formula & symmetry & functional & lattice parameter along the a axis [angstrom] & lattice parameter b [angstrom] & c-axis lattice parameter [angstrom] \\
\hline
cesium aluminum telluride CsAlTe2 & P1 & DFT-HSE06 & 10.61 & 10.65 & 14.11 \\
WMoSe2Te2 & Pmm2 & r2SCAN+rVV10 & 3.423 & 13.80 & 5.911 \\